{"compound": "HfZn3Ga3", "space_group": "R-3m", "system": "cell parameters taken from VZn3Ga3", "method": "WC", "density of states within about 0.2 eV of the Fermi level [states/eV per atom]": 0.276}
{"compound": "SrMnRhP2", "space_group": "I-4m2", "method": "DFT (LDA)", "remark": "doubtful: it includes the strain energy of another functional's geometry", "formation energy [eV per atom]": -0.97}